hydroxylated α-Al₂O₃ (0001) facet with bridge-bonded OH at a surface concentration of 15.3/nm², Co atom (in C2CoO2; bonded to 2 C, and to 2 O of the surface) of the adsorbed product of the step O-H* + CoCp(CO)2 → O-Co(CO)2* + CpH, surface coverage 0.73 nm⁻² by r²SCAN ΔSCF on r²SCAN+rVV10 geometries (remark: not checked against measurements; the product may have lower forms; less sure, as electrons probably drifted into a level that the hole pulls down; less sure for a transition metal in a compound) -> core-level cobalt 2p3/2 binding-energy shift relative to Co bonded to 7 C in gaseous CoCp(CO)2 -1.57 eV, final-state (screening) part of the Co 2p3/2 shift (relative to Co bonded to 7 C in gaseous CoCp(CO)2) -0.76 eV